{"compound": "BIT", "space_group": "Cc", "method": "G0W0 with spin-orbit coupling", "calculated E_g [eV]": 3.68, "experiment": "Bi4Ti3O12 (phase not stated): band gap = 3.1 eV"}